Computed values

crystal  system  functional  remark  binding energy (positive if bound) relative to interstitial F 8.0 Å into the In0.5Ga0.5As (Fermi level at the VBM of In0.5Ga0.5As) [eV]  binding energy (positive if bound) relative to interstitial F 8.0 Å into the In0.5Ga0.5As (Fermi level at mid-gap of In0.5Ga0.5As) [eV]  binding energy (positive if bound) relative to interstitial F 8.0 Å into the In0.5Ga0.5As (Fermi level at the CBM of In0.5Ga0.5As) [eV]
an As dangling bond (backed by two Ga and one In) with added F near the interface of Al2O3 on In0.5Ga0.5As(110)  0.6 Å into the In0.5Ga0.5As from interface 1, the upper (110) face of In0.5Ga0.5As against Al2O3  r²SCAN  one site in one model; the defect moves or rebonds away from this site; the site was built around H, so may be tight; a lower structure may be missing; the passivant doesn't stay bonded at the defect; not checked against measurements  1.81  1.81  1.81